First-principles data

Calculations on MgSnP2 (I-42d) with rMS-RPBEl yield a formation energy per atom of -0.3 eV per atom. With DFT-LDA, we obtain for Cu2InAlS3Se (P1) a formation energy per atom of -0.7 eV per atom.